Simulation summary

Σ57 (871)[-111] symmetric tilt grain boundary in bcc Mo
functional: DFT (r2SCAN)
minimum Mo-Mo internuclear distance: 2.47 Å

(41-51) twin GB in MoP (WC prototype)
functional: DFT (r2SCAN)
minimum Mo-Mo internuclear distance: 2.73 Å
shortest molybdenum-phosphorus distance: 2.28 Å
minimum P-P internuclear distance: 2.27 Å

twin boundary on (214) in C11b MoSi$_{2}$
functional: DFT (r2SCAN)
minimum Mo-Mo internuclear distance: 2.53 Å
shortest molybdenum-silicon distance: 2.40 Å
minimum Si-Si internuclear distance: 2.21 Å